With r²SCAN+D3(BJ), we obtain for ordered InSe1.25S0.75 [Cm] a calculated bandgap of 0.55 eV.
Calculations on the (100) surface of HfTiC2 [Pmmn] (9.5 Å film) with HSE06 yield a D(E) averaged from about 0.2 eV below to about 0.2 eV above EF of 0.198 states/eV per atom.
With HSE06, we obtain for the (10-10) surface plane of SrPt2Ge (strontium platinum germanide) [P63/mmc] (3.8 Å slab) (remark: doubtful) a D(E) averaged from about 0.2 eV below to about 0.2 eV above EF of 0.596 states/eV per atom.
Calculations on the (101) surface plane of Ti3MoRu2 intermetallic [P4/mmm] (11.6 Å slab) with PBEsol yield a D(E) averaged from about 0.2 eV below to about 0.2 eV above EF of 0.672 states/eV per atom.
With PBEsol, we obtain for Y3LuSi4 [Cm] an enthalpy of formation of -0.91 eV atom⁻¹.
With PBEsol+D3(BJ), we obtain for the (100) surface plane of U2W intermetallic [I4/mmm] (8.5 Å slab) a D(E) averaged from about 0.2 eV below to about 0.2 eV above EF of 2.318 states/eV per atom.
Calculations on a neutral Sb vacancy in Ni9SiSb2 [P4/mmm] (48-atom cell, from the pure elements) with PBEsol yield an E_form of 2.03 eV.
Calculations on As substituting for Se (site 2 of 3) in MgSn4Se5 [C2/m] (1 in 15) with r2SCAN yield an a of 7.200 angstrom and a b lattice parameter of 4.157 angstrom.
With r2SCAN, we obtain for an Ag_{Zn} center (site 1 of 3) in Ca2PdZn4Si3 (calcium palladium zinc silicide) [P-4m2] (site fraction 1/12) a substitution energy E_sub of 0.29 eV.
With PET-OMAD-S (machine-learned potential), we obtain for the (110) surface of TiAu2Zn2 [Cmcm] (8.2 Å film) a surface energy per unit area of 1.49 J/m².
With LDA, we obtain for the (010) surface plane of CoMnS3 (cobalt manganese sulfide) [P21/m] (6.5 Å slab) (remark: doubtful) a net magnetic moment μ of 0.05 μB per atom.
Calculations on SrAg2RhF8 (strontium silver rhodium fluoride) [P2/m] with PBEsol yield a D(E) averaged from about 0.4 eV below to about 0.4 eV above EF of 0.561 states/eV per atom, a spin polarization ratio near the Fermi energy of -18.71 % and a maximum local spin moment of 0.263 μB.
Calculations on an As_{Si} center in Pt3Si (platinum silicide) [C2/m] (site fraction 1/8) with r²SCAN+SOC yield a D(E) averaged from about 0.4 eV below to about 0.4 eV above EF of 0.313 states/eV per atom.
Calculations on Li2Ta5NbO16 [Pc] with r²SCAN+rVV10 yield an enthalpy of formation of -3.05 eV atom⁻¹.
Calculations on a (110) surface slab of ScPd intermetallic (approx. thickness 9 Å, Zr instead of the outermost Sc) with r2SCAN yield a work function of 2.88 eV.
With r²SCAN+rVV10, we obtain for the (100) surface of CaCoSi [P4/nmm] (17.4 Å film) a D(E) averaged from about 0.2 eV below to about 0.2 eV above EF of 0.664 states/eV per atom.
With LDA, we obtain for a Si_{Al} center in MnAl2 intermetallic [Fddd] (with 25% silicon) (remark: doubtful: the cells may differ in a second way, such as a distortion that only some of them made, so their differences needn't come from the stated change) a D(E) averaged from about 0.4 eV below to about 0.4 eV above EF of 0.673 states/eV per atom, a spin polarization ratio near the Fermi energy of -9.09 %, a net magnetic moment of the simulation cell (spin only) of 2.005 μB and a maximum local spin moment of 1.214 μB.
Calculations on HfTiIr4Ga2 intermetallic [Cmmm] with PET-OMat-S (machine-learned potential) yield a bulk elastic modulus of 219 GPa.
With r²SCAN+SOC, we obtain for a Pb_{In} center (site 1 of 2) in Pd12In3Sn intermetallic [P4/mmm] (site fraction 1/6) a D(E) averaged from about 0.4 eV below to about 0.4 eV above EF of 0.646 states/eV per atom.
Calculations on a Te_{P} center in AlBaP2O8 [P-3m1] (with 16.7% tellurium) with HSE06 yield a D(E) averaged from about 0.4 eV below to about 0.4 eV above EF of 0.359 states/eV per atom.
Calculations on the (010) surface plane of Au3Sb2 (gold antimonide) [Ibam] (17.0 Å slab) with HSE06 yield a D(E) averaged from about 0.2 eV below to about 0.2 eV above EF of 0.389 states/eV per atom.
With r²SCAN+rVV10, we obtain for a Ti_{Ta}^× center (6-fold site) in Ti3Ta3Si4 (titanium tantalum silicide) [C2] (relative to the pure elements, supercell of 30 atoms) an E_form of -0.27 eV.
Calculations on Zn2Ca2SrBaN4 [Amm2] with HISS yield a bulk elastic modulus of 75 GPa.
Calculations on Ni8BC3 [P422] with HSE06 yield an average volume per atom of 8.5 Å3/atom.
Calculations on WSeTe [C2/m] with r²SCAN+rVV10 yield an average volume per atom of 24.0 Å3/atom.
With AM05, we obtain for theta-Al2O3 [C2/m] a calculated bandgap of 4.61 eV. Experiment gives it a band gap of 7.4 eV (θ).
Calculations on the (001) surface plane of RhAs2 (rhodium arsenide) [P21/c] (11.2 Å slab) with PBEsol yield a surface energy per unit area of 1.20 J/m².
Calculations on a P_{Ge} center in stannite HgCu2GeS4 [I-42m] (site fraction 1/4) with LDA yield a calculated electronic gap between occupied and empty levels of 0.000 eV.
Calculations on a neutral Rb vacancy in Rb2PtH6 [Fm-3m] (36-atom cell) with PBEsol yield a calculated maximum gap around the Fermi energy of 3.792 eV and a calculated electronic gap between occupied and empty levels of 0.000 eV.
Calculations on LaYO4 (lanthanum yttrium oxide) [Cm] with r2SCAN yield an enthalpy of formation of -3.17 eV atom⁻¹.
Calculations on a Ca_{Mg} center in SrMg2H6 (strontium magnesium hydride) [P-31m] (site fraction 1/6) with PBEsol yield a calculated maximum gap around the Fermi energy of 2.660 eV and a calculated electronic gap between occupied and empty levels of 2.660 eV.
With r2SCAN, we obtain for MoMnInScO6 [R3] (remark: doubtful: two programs disagree under PBEsol) a R at 589 nm of 12.21 % and an optical constant k at λ = 589 nm of 0.024.